- reaction of [MoO2(OH)2(H2O)] with C6H6O2 in water to give [MoO2(C6H5O2)(OH)(H2O)] and H2O, ligand, in any protonation state: catecholate: ωB97M-V/SMD//B3LYP-D4 with no outer waters (remark: not checked against measurements, and ωB97M-V/SMD's mean absolute error on binding constants is 8.1 log units) log10 of the equilibrium constant at 25 °C 0.3, standard Gibbs energy of reaction at 25 °C -1.6 kJ/mol
- MoO2Cl2 on an isolated monolayer of WSe2, 0.66 intact molecules per nm²: r2SCAN+rVV10 net Bader charge on the adsorbate -0.04 e, vacuum level shift on adsorption 0.15 eV
- gaseous Ni(CO)3(PF3)⁻, doublet, anion of: tricarbonyl(trifluorophosphine)nickel: ωB97X-D3(BJ) Hirshfeld charge on the Ni atom -0.15 e, Hirshfeld charge on each carbonyl ligand -0.11 e, Hirshfeld charge on the trifluorophosphine ligand -0.56 e, Hirshfeld spin population on the Ni atom 0.03, Hirshfeld spin population on each carbonyl ligand 0.04, Hirshfeld spin population on the trifluorophosphine ligand 0.85
- CaSi2 (R-3m), Ca antisite on the Si site, Si site, Wyckoff 6c, nearest neighbor Si, dNN = 2.43 Å: LAK + defect scattering theory (remark: not checked against measurements; may not be converged with the cell's size) residual resistivity in the dilute limit (averaged over directions) 73.6 μΩ cm per at.%
- C4H8NO4⁺ = C4H7NO4 + H⁺ in aqueous solution, ligand, in any protonation state: L-aspartate: PBE0-D3(BJ)/SMD//B3LYP-D4 with 12 explicit outer waters (remark: the method's mean absolute error on like measurements is 1.6 log units) pKa at 25 °C 1.6
- single Zr atom on freestanding 1H-NbS2 monolayer with an S divacancy formed by removing the top and bottom S atoms of one column: rev-vdW-DF2 (remark: the same calculation in r2SCAN+rVV10 missed its lab check; a lower state that displaces an atom of the sheet isn't counted) binding energy (at its deepest site, against the free atom, positive if bound) 7.47 eV, energy relative to bulk Zr (at its deepest site) -1.12 eV, energy relative to an adatom on the pristine sheet (at its deepest site) 0.55 eV
- the gas-phase dissociative electron attachment e⁻ + Ir(NH2)2 → Ir(NH2)⁻ + NH2: B2GP-PLYP-D3(BJ)//ωB97X-D3(BJ) (remark: not checked against measurements; spin-contaminated) thermochemical threshold energy at 0 K 2.77 eV
- otherwise H-terminated 4H-SiC(0001) with bilayer steps, reaction SiCl4(g) → SiCl3* + Cl* (dissociative adsorption; SiCl3 goes to the C atom and Cl to the Si atom) at an atom of a step's edge and the lower terrace's nearest (bare C and bare Si), A = 2.62 nm² per surface cell: RPBE//r2SCAN+rVV10 (remark: r2SCAN+rVV10 missed its lab check on barriers) activation barrier (from the adsorbed state) 0.72 eV, transition-state energy (relative to the separated reactants) 0.93 eV, reverse barrier 1.76 eV, overall barrier (largest rise from any state to a later one) 0.93 eV
- gas-phase reaction Cr(PF3)5 → Cr(PF3)4 + PF3: r2SCAN-D4//PBE0-D3(BJ) (remark: this method missed its lab check) bond dissociation enthalpy at 298 K 182.5 kJ/mol
- non-crystalline SiO2 with 4.1 surface OH groups per square nanometer, reaction [C4H9O3P]H* + Mo(NtBu)2(NMe2)2 → [C4H9O3P]Mo(NtBu)2(NMe2)* + HNMe2 (Mo(NtBu)2(NMe2)2 = bis(tert-butylimido)bis(dimethylamido)molybdenum) at a full inhibitor layer of butylphosphonic acid (bound by BuPO3H2 + OH* → PC4H10O3* + H2O; 3.4 per nm²), A = 1.45 nm² per cell: rev-vdW-DF2//r2SCAN+rVV10 (remark: not checked against measurements; one patch of a glass that a learned potential made; the slab has a lower form) reaction energy (from the separated reactants to the adsorbed products) -0.74 eV, reaction energy (from the separated reactants to the separated products) -0.31 eV
- non-crystalline In–Ga–Zn oxide with [In]:[Ga]:[Zn] = 1:2:1, O atom (neighbours Ga at 1.80 Å (which has 3 O), In at 2.15 Å (5 O), In at 2.25 Å (6 O); 2.72 Å from the defect) at an O vacancy holding one H (charge 0; as H on metal; the missing O was bonded to 1 In, 1 Ga and 1 Zn; nearest metals In at 2.0 Å, Zn at 2.1 Å, Ga at 2.5 Å, Ga at 3.2 Å and Zn at 3.5 Å): r2SCAN meta-GGA (remark: a learned potential made the glass; this form is never the stable one in HSE06) net s spin on the atom (in its PAW sphere) 0.005 electrons, net p spin on the atom (in its PAW sphere) 0.078 electrons
- freestanding HfO2 membrane with (101) faces and 6 cation layers, derived from the tetragonal P42/nmc polymorph, indexed on a 3.6 × 3.6 × 5.2 Å cell, bare, doped with 1 Al for Hf and 1 interstitial H per 45 Å² cell, dopants in the second cation layer: PBEsol on r2SCAN+rVV10 geometries (remark: not checked against measurements; the doped film is only metastable) solution energy (taking up corundum and H2O and giving off monoclinic HfO2) 0.610 eV per Al, change on doping in the vacuum-level step (face near the dopants minus far face) -0.21 eV
- CuAl2 (I4/mcm), self-supporting film (orientation (110), thickness 0.57 nm), 5-layer slab, Al-terminated on both sides, outermost Al–Al interlayer spacing 1.35 Å before relaxation, ordered N adlayer on the top surface at 4.9 atoms/nm²: r2SCAN meta-GGA (remark: this method missed its lab check on elements' work functions) work function (mean of the top and bottom faces) 4.30 eV
- gaseous AlCl3(thf), name: trichloro(tetrahydrofuran)aluminium: B2GP-PLYP-D3(BJ)//ωB97X-D3(BJ) (remark: not checked against measurements) vertical ionization energy 10.74 eV, adiabatic ionization energy 9.90 eV
- amorphous oxide of Ga and Zn in the atomic ratio 1:1, O atom (bonded to 2 Ga and 1 Zn; to 2 Ga without the defect; 2.29 Å from the defect) at an O vacancy holding one H (charge +1; as H on metal; the missing O was bonded to 1 Ga and 3 Zn; nearest metals Zn at 1.7 Å, Zn at 1.8 Å, Zn at 2.6 Å, Ga at 3.2 Å and Ga at 3.2 Å): r2SCAN meta-GGA (remark: not checked against measurements; a learned potential made the glass; includes a lasting rearrangement of the glass; without the cell's charged background, about 0.2 eV higher per unit of positive charge; with the core hole its sign may differ) initial-state O 1s binding-energy shift (relative to its element's mean in the defect-free film) 0.10 eV, initial-state O 1s binding-energy shift (relative to the same atom without the defect) 0.65 eV
- adsorbate-free TiN(100), reaction SiMe3Cl → SiMe3* + Cl* (dissociative adsorption), A = 1.16 nm² per surface cell: r2SCAN+rVV10 (remark: not checked against measurements; its electronic state is in doubt) adsorption energy before reaction (negative if bound) -0.70 eV
- amorphous oxide of Ga and Zn in the atomic ratio 1:2, Zn atom (neighbours O at 1.87, 1.93, 2.04 and 2.14 Å; nearest metal Ga at 2.83 Å; 2.54 Å from the defect) at an O vacancy (charge +2; the missing O was bonded to 1 Ga and 2 Zn; nearest metals Zn at 2.1 Å, Ga at 2.5 Å, Zn at 2.5 Å, Ga at 2.6 Å and Ga at 3.7 Å): r2SCAN meta-GGA (remark: such values missed their lab check; a learned potential made the glass) quadrupole coupling C_Q of ⁶⁷Zn 28.0 MHz, field-gradient asymmetry η 0.82
- gas-phase dissociative ionization e⁻ + EtNH2 → CH3CHNH2⁺ + H + 2 e⁻, parent molecule: ethylamine: PBE0-D3(BJ)//ωB97X-D3(BJ) thermochemical threshold energy at 0 K 9.43 eV
- diffusion of the interstitial C along the Σ3 (112)[1-10] symmetric tilt grain boundary in CsCl-type RuAl: r2SCAN meta-GGA (remark: not checked against measurements) migration barrier (along [1-10]) 2.22 eV, migration barrier (along [11-1]) 2.83 eV, migration barrier in the easiest direction minus the bulk's 0.50 eV, migration barrier in the easiest direction minus the bulk's, plus the segregation energy -0.88 eV
- non-crystalline TiO2 with 4.1 surface OH groups per square nanometer, reaction [C6H6N]* + MoCl5 → Cl* + [C6H6N]MoCl4 at a full inhibitor layer of aniline (bound by aniline + OH* → C6H6N* + H2O; 2.7 per nm²), A = 1.46 nm² per cell: optB88-vdW//r2SCAN+rVV10 (remark: not checked against measurements; in the adsorbed product the ligand only bridges to the surface; one patch of a glass that a learned potential made) reaction energy (from the separated reactants to the adsorbed products) -1.61 eV
- Si, Re at an interstitial site, spin magnetic moments of 0 and 1 μB in charge states +1 and 0, respectively: HSE06 hybrid DFT (remark: such barriers missed their lab check, and real ones can be far lower) Marcus capture barrier (electron capture at charge +1) 1.37 eV
- polar orthorhombic (Pca21) HfO2 with Ca on 6.25% of the cation sites and compensating vacancies on 3.12% of the O sites, stress-free, one quasi-random Hf30Ca2O62 cell: r2SCAN+rVV10 effective coordination number of Ca 5.9, mean bond length of Ca 2.303 Å, effective coordination number of Hf 6.6, mean bond length of Hf 2.124 Å, effective coordination number of O 3.4, mean bond length of O 2.128 Å
- freestanding HfO2 membrane with (001) faces and 6 cation layers, derived from the tetragonal P42/nmc polymorph, Miller indices refer to a 3.6 × 3.6 × 5.2 Å cell, 2 O per 25 Å² cell on each surface replaced by 2 F each: one-shot HSE06 on r2SCAN+rVV10 orbitals and geometries (remark: not checked against measurements; it may have no barrier to the lower form; only metastable; the k-mesh can miss a band edge) ionisation energy (mean of both faces) 9.06 eV, electron affinity (mean of both faces) 3.18 eV, computed band gap (counting any surface states) 5.88 eV
- ZnInGaO4 (R3m), Zn-site Ta, chemical potentials referenced to the elemental phases: HSE06 hybrid DFT (remark: a hybrid suits this metal reservoir poorly; not checked against measurements) formation energy with Fermi level in mid gap -5.68 eV, most stable charge with Fermi level in mid gap 3 e, formation energy with Fermi level at valence band top (charge +3) -10.24 eV
- C2 adsorbate on Mo5Si3(110), Si-terminated: rev-vdW-DF2 shortest bond from adsorbate C to surface Si 1.88 Å, shortest bond from adsorbate C to surface Mo 2.12 Å, C-C bond length within the adsorbate 1.34 Å
- YBi2Cu2O4Se2 (I4/mmm), r2SCAN structure: r2SCAN + SOC + Boltzmann transport with a constant relaxation time (remark: the same calculation in r2SCAN missed its lab check on Hall coefficients for a constant mean free path; so anisotropic that a polycrystal's value can lie far from the mean; numerically unsure, as it hardly conducts in one direction) ordinary weak-field Hall coefficient at 295 K (negative if electron-like) (field along a) -1.88 ×10⁻¹⁰ m³/C, ordinary weak-field Hall coefficient at 295 K (negative if electron-like) (field along c) 6.60 ×10⁻¹⁰ m³/C, ordinary weak-field Hall coefficient at 295 K (negative if electron-like) (averaged over directions) 0.949 ×10⁻¹⁰ m³/C
- clean (0001) surface of cobalt, band of the antisymmetric C-H stretch of CH3 bonded to C (2 modes per cell) at the reacting site after the step EtSH → SEt* + H* (EtSH dissociates at a bond to H), in-plane cell area of 0.8 nm²: rev-vdW-DF2 (remark: not checked against measurements; the product may have lower forms) infrared intensity (per cell, field normal to the surface) 7.8 km/mol
- amorphous oxide of Ga and Zn in the atomic ratio 5:1, O atom (bonded to 2 Ga and 1 Zn; 3.04 Å from the defect) at interstitial H (charge +1; as a hydroxyl; nearest metals Ga at 2.4 Å, Ga at 2.6 Å, Ga at 2.6 Å, Ga at 2.8 Å and Ga at 3.4 Å): HSE06 on r2SCAN geometries (remark: such values missed their lab check; a learned potential made the glass; includes a lasting rearrangement of the glass) quadrupole coupling C_Q of ¹⁷O 4.91 MHz
- wz-GaN with a cation-site In concentration of 33.3%, 0 GPa, Ga32In16N48 quasirandom supercell, single configuration: r2SCAN meta-GGA (remark: not checked against measurements) lattice constant a 3.304 Å, lattice constant c 5.361 Å
- N on O's site in amorphous In-Ga oxide (In:Ga = 3:1): r2SCAN meta-GGA (remark: a learned potential made the glass; not checked against measurements, and a related check on crystals missed; a single hole may be bound too weakly) standard deviation over sites of the effective correlation energy U 0.44 eV
- isolated neutral Be–Ca atom pair, spin treatment: unrestricted, state: lowest found: scalar-relativistic r2SCAN expectation value of S² (0.07 Å apart) 12, expectation value of S² (0.1 Å apart) 6.00, expectation value of S² (0.125 Å apart) 6.00, expectation value of S² (0.15 Å apart) 2.01, expectation value of S² (0.2 Å apart) 2.00, expectation value of S² (0.25 Å apart) 2.00
- bare MgO(100) slab, etch step PF3(g) → F (on 2 Mg) + PF2 (on 2 Mg and 1 O) (PF3 breaking its P-F bond), simulation cell of 1.41 nm²: rev-vdW-DF2//r2SCAN+rVV10 (remark: not checked against measurements; the product is barely a minimum) reaction energy (from the separated reactants to the product) -0.19 eV